Computed values

LAK on r²SCAN geometries predicts that a Ga atom (with a share of the trapped electrons; neighbours O at 1.84, 1.88 and 1.89 Å; nearest metal Zn at 2.56 Å; 1.67 Å from the defect) at an O vacancy holding one H (charge -1; as H on metal; the missing O was bonded to 1 Ga and 2 Zn; nearest metals Zn at 1.3 Å, Zn at 1.6 Å, Ga at 1.7 Å, In at 3.1 Å and Zn at 3.5 Å) in low-density amorphous InGaZnO4 (5.24 g/cm³) (remark: such values missed their lab check; a learned potential made the glass; metals trap two of the electrons, and in HSE06 such forms are almost never as stable as charge +1) has a ⁷¹Ga quadrupole coupling C_Q (eQV_zz/h) of -8.6 MHz and a η_Q of 0.50.